{"formula": "Pb4HgSe2Te3", "sg": "R3m", "xc": "HSE06 hybrid DFT", "calculated direct band gap [eV]": 1.169}
{"formula": "Al5PBi2Sb2", "sg": "R3m", "case": "biaxial ε∥ = +0.8%, (0001) plane", "xc": "HSE06 hybrid DFT", "calculated E_gap [eV]": 0.4}